{"compound": "Sc2Se3 (scandium(III) selenide)", "space_group": "R-3m", "method": "r²SCAN", "ΔHf [eV/atom]": -1.90}
{"compound": "LiRu7Rh4", "space_group": "P-6m2", "system": "no spin", "method": "r²SCAN", "ΔHf [eV/atom]": -0.01}